Calculated properties

At the PBEsol on HSE06 geometries level, the complex formed by a silicon-site vacancy and a substitutional boron impurity at the germanium site in zinc-blende SiGe (an ordered alloy, charge -1, spin 1, about C3v symmetry, nucleus: Ge with 4 Si at 2.40 to 2.42 Å, 4.09 Å from the atom with the most spin, mean of 6 alike) (remark: the ground state is unsure; the isotropic part lacks core polarization) shows an isotropic ⁷³Ge hyperfine coupling a of -4.16 MHz and an axial ⁷³Ge hyperfine coupling b (A∥ = a + 2b) of -0.84 MHz.
According to DD-PBE0 on HSE06 geometries, a vacancy of Ge in diamond-cubic Ge (Fd-3m) (at the measured lattice, charge -2, spin 1, about C3v symmetry, nucleus: Ge with 4 Ge at 2.46 to 2.52 Å, 4.44 Å from the atom with the most spin, mean of 3 alike) (remark: the ground state is unsure; probably depends on the cell's size; sensitive to the k-mesh; the isotropic part lacks core polarization) has an isotropic ⁷³Ge hyperfine coupling a of -2.98 MHz and an axial ⁷³Ge hyperfine coupling b (A∥ = a + 2b) of -0.49 MHz.
According to PBEsol on HSE06 geometries, N on O's site next to interstitial H in rutile GeO2 (P42/mnm) (charge +1, spin 1/2, about Cs symmetry, nucleus: Ge with 5 O at 1.87 to 1.89 Å and 1 N at 1.95 Å, 1.95 Å from the atom with the most spin) (remark: the isotropic part lacks core polarization) has an isotropic ⁷³Ge hyperfine coupling a of 12.8 MHz and an axial ⁷³Ge hyperfine coupling b (A∥ = a + 2b) of 0.31 MHz.